| formula | symmetry | case | functional | remark | result |
|---|---|---|---|---|---|
| ZnBi2F12 | - | O dopant on a F site (site 2 of 6) in a sheet, 8.33% O doping | HSE | - | conduction band minimum below the vacuum level 7.64 eV |
| (010) orthorhombic FeCo3Ge surface | Cmcm, #63 | slab thickness = 14.1 Å | GGA-PBEsol | doubtful | density of electronic states g(E) within roughly 0.2 eV on either side of the Fermi level 0.712 states/eV per atom |
| (100) orthorhombic Zr3SnN surface | Cmcm, #63 | slab thickness = 3.4 Å | r²SCAN | - | mean distance to the closest neighbouring atom 2.269 Å; vertical distance between the film's topmost and bottommost nuclei 2.240 Å; separation of the closest pair of atoms 2.022 Å |
| Cs2PtF4Cl2 | I4/mmm | (100) surface, 10.4 Å film | r²SCAN | - | ionization energy 6.99 eV |
| monoclinic Mg3S2Se | Cc, #9 | neutral antisite Se on the Mg sublattice (site 1 of 3), 48-atom supercell, referenced to the pure elements | WC | doubtful: it includes the strain energy of another functional's geometry | defect formation energy 4.49 eV |
| orthorhombic Pb3SnSe4 | Pmn21, #31 | Sb dopant on a Pb site (site 1 of 2), 1/12 substitution | BEEF-vdW | doubtful: it includes the strain energy of another functional's geometry | substitutional energy 1.14 eV |
| (001) tetragonal BaAg4Zn4 surface | I4/m, #87 | slab thickness = 9.1 Å | r²SCAN | - | surface formation energy 0.89 J m-2 |
| tetragonal Y4FeZn3 | P4/mmm, #123 | - | r2SCAN+rVV10 | - | max. atomic spin moment ms 2.799 μB |
| trigonal Rh2Al3 | P-3m1, #164 | neutral native Rh interstitial, supercell size: 30 atoms, chemical potential limit: Al-rich | PET-OMAD-S (machine-learned potential) | - | defect formation energy -0.64 eV |
| SrCuAs | I41md | Ag substituting for Sr, 1 in 10 | HSE | - | substitutional energy 3.43 eV |
| L12 TaIr3 | Pm-3m, #221 | Mn dopant on a Ta site, 1/8 substitution | HSE | doubtful: it includes the strain energy of another functional's geometry | substitutional energy 2.42 eV |
| CuMoO4-III | P-1, #2 | Al dopant on a Cu site, 1/4 substitution | r²SCAN | not the ground state | total spin moment ms of the cell 2 μB; max. atomic spin moment ms 0.552 μB |
| GaAlSb2 | P-4m2 | Hg substituting for Ga (site 1 of 2), 1 in 6 | r²SCAN | - | unit cell dimension a 4.352 Å; unit cell dimension c 18.71 Å; average distance from the dopant site to its 4 nearest neighbors 2.777 Å; per-atom volume change ΔV/V0 1.272 % |
| tetragonal Pb3CdTeSe3 | P4mm, #99 | - | GGA-PBEsol | - | theoretical electronic band gap 0.00 eV |
| tetragonal HfFeNiSi2 | I-4m2, #119 | Zn dopant on a Si site, 1/10 substitution | DFT-LDA | - | density of electronic states g(E) within roughly 0.4 eV on either side of the Fermi level 0.637 states/eV per atom |
| monoclinic GaAl3P2Sb2 | Cm, #8 | Sn dopant on a Sb site (site 2 of 2), 1/12 substitution | GGA-PBEsol | doubtful | substitutional energy 0.83 eV |
| tetragonal FrRb2TaTe4 | I-42m, #121 | neutral Ta-site vacancy, 32-atom host supercell | PBE0 | - | theoretical maximum gap around the Fermi energy 1.510 eV; theoretical energy gap between occupied and unoccupied states 1.510 eV; total spin moment ms of the cell 3 μB; max. atomic spin moment ms 0.484 μB |
| (110) monoclinic Zn2ZrF8 surface | C2/m, #12 | slab thickness = 11.2 Å | GGA-PBEsol | - | surface formation energy 0.74 J m-2 |
| (11-20) rhombohedral Pb2CdSnSe4 surface | R3m, #160 | slab thickness = 8.4 Å | HSE12 | - | conduction band minimum below the vacuum level 3.34 eV |
| (100) tetragonal AgIn5Sb surface | I4mm, #107 | slab thickness = 4.9 Å | DFT-LDA | doubtful | density of electronic states g(E) within roughly 0.2 eV on either side of the Fermi level 0.359 states/eV per atom |
| (110) tetragonal ScZrRuIn surface | P4mm, #99 | slab thickness = 4.5 Å | r2SCAN+SOC | - | theoretical electronic band gap 0.00 eV |
| tetragonal Li2TlCl3 | P-4m2, #115 | - | WC | - | atomic volume 23.1 Å^3/atom |
| InAl5N5P | Cm | neutral N vacancy (site 4 of 5), 36-atom cell, from the pure elements | r²SCAN | - | defect formation energy 2.84 eV |
| Y5GaGe3 | Cm | - | r2SCAN+D3(BJ)-ATM | - | atomic volume 23.7 Å^3/atom |